{"compound": "rhombohedral NaTaN₂", "space_group": "R3̄m", "method": "MACE-MPA-0 (machine-learned potential)", "volume [Å³/atom]": 12.4}
{"compound": "monoclinic ordered Sn₀.₁₂₅Ge₀.₁₂₅Si₀.₇₅", "space_group": "Pm", "system": "shear strain of +0.75% between the [100] and [001] directions", "method": "GFN1-xTB (tight binding)", "lowest optical phonon at the zone centre (negative if imaginary) [cm⁻¹]": 39.88}
{"compound": "rhombohedral SbAlO₃", "space_group": "R3m", "method": "r2SCAN+D3(BJ)", "highest zone-centre vibration of the computed cell [cm⁻¹]": 779.6}
{"compound": "tetragonal Sr₂CuInO₃S", "space_group": "P4/nmm", "method": "PBEsol", "remark": "doubtful", "mean electronic relative permittivity": 5.729, "long-wavelength refractive index (mean over directions)": 2.394}
{"compound": "Ti2MoAlC2", "space_group": "P63mc", "method": "r2SCAN+SOC", "energy of formation [eV/atom]": -0.76}
{"compound": "La2Ag2SiZn", "space_group": "P3m1", "method": "PBEsol", "energy of formation [eV/atom]": -0.41}
{"compound": "NiPt3Co4", "space_group": "C222", "method": "PBEsol", "bulk modulus [GPa]": 248}
{"compound": "NaSr2InI2Br4", "space_group": "P1", "system": "at 2 GPa", "method": "r2SCAN", "density [g/cm³]": 4.404, "mean distance to the nearest neighbour [Å]": 2.951, "shortest distance from Br to its first shell of neighbours [Å]": 2.810, "longest distance from Br to its first shell of neighbours [Å]": 3.616, "change in volume [%]": -15.39}
{"compound": "trigonal CaTiTeO₆", "space_group": "P312", "method": "PBEsol", "lowest optical phonon at the zone centre (negative if imaginary) [cm⁻¹]": 104.5, "mean electronic relative permittivity": 4.291, "long-wavelength refractive index (mean over directions)": 2.071, "birefringence (extraordinary less ordinary index)": -0.373}
{"compound": "Fr2RbBiH2F4", "space_group": "I4/mmm", "method": "r2SCAN+D3(BJ)", "lowest optical phonon at the zone centre (negative if imaginary) [cm⁻¹]": -120.9, "mean electronic relative permittivity": 2.898, "long-wavelength refractive index (mean over directions)": 1.702, "birefringence (extraordinary less ordinary index)": 0.216}
{"compound": "Pd2B", "space_group": "Pnnm", "method": "optPBE-vdW", "density of states within about 0.4 eV of the Fermi level [states/eV per atom]": 0.281}
{"compound": "rhombohedral MgInGaO₄", "space_group": "R3m", "system": "biaxial ε∥ = -2%, (0001) plane", "method": "r2SCAN", "volume [Å³/atom]": 11.4}
{"compound": "tetragonal MoNiSi₂", "space_group": "P4/nmm", "method": "LDA", "density of states within about 0.2 eV of the Fermi level [states/eV per atom]": 0.233}
{"compound": "TaWRu4Pt2", "space_group": "I4/mmm", "method": "PBEsol", "calculated band gap [eV]": 0.00}
{"compound": "Zn2PN3", "space_group": "Cmc21", "system": "-2% biaxial strain in the (010) plane", "method": "PBEsol", "lowest optical phonon at the zone centre (negative if imaginary) [cm⁻¹]": 126.4, "mean electronic relative permittivity": 5.428, "long-wavelength refractive index (mean over directions)": 2.330}
{"compound": "monoclinic ordered Fr₂Se₀.₅S₂.₅", "space_group": "Cm", "method": "LDA+SOC", "remark": "doubtful: it includes the strain energy of another functional's geometry", "energy of formation [eV/atom]": -0.86}
{"compound": "trigonal SbAs₅P₆", "space_group": "P31m", "method": "r2SCAN+D3(BJ)", "density [g/cm³]": 3.990, "mean distance to the nearest neighbour [Å]": 2.387, "lattice constant a [Å]": 6.032, "lattice constant c [Å]": 9.010, "mean distance from As to its 3 nearest neighbours [Å]": 2.373, "mean distance from Sb to its 3 nearest neighbours [Å]": 2.554}
{"compound": "antiperovskite Ti₃InN", "method": "LDA", "volume [Å³/atom]": 13.9}
{"compound": "tetragonal B₂NP", "space_group": "P4̄m2", "method": "PBEsol", "volume [Å³/atom]": 8.5}
{"compound": "trigonal NaGaSe₂", "space_group": "P3̄m1", "system": "in the unit cell of NaAlSe₂", "method": "HSE06", "calculated band gap [eV]": 1.62}
{"compound": "tetragonal Ti₃ZnAlIn", "space_group": "I4/mmm", "method": "HSE06", "density of states within about 0.4 eV of the Fermi level [states/eV per atom]": 0.628, "highest zone-centre vibration of the computed cell [cm⁻¹]": 290.6, "energy of mixing from Ti3ZnAl2 and Ti3ZnIn2 in the P4/mmm structure [meV/atom]": 12.42}
{"compound": "Sc3MgGa2", "space_group": "P4/mmm", "system": "on the lattice of Sc3ZnGa2", "method": "r2SCAN", "density of states within about 0.2 eV of the Fermi level [states/eV per atom]": 0.541}
{"compound": "SnSi3", "space_group": "R3m", "system": "+1.6% biaxial strain in the (0001) plane, other dimensions held", "method": "PBEsol", "calculated smallest direct gap [eV]": 0.213}
{"compound": "Mg4ZnO5", "space_group": "Immm", "method": "PBEsol", "static permittivity": 12.2}